{"compound": "(013) Fe₃Al₃Si₂ surface", "space_group": "Pnna, orthorhombic", "method": "r2SCAN", "remark": "on (013), with the saddle 0.55 eV below the gas", "dissociative adsorption barrier of gas-phase NH₃ (r2SCAN) [eV]": 0.00}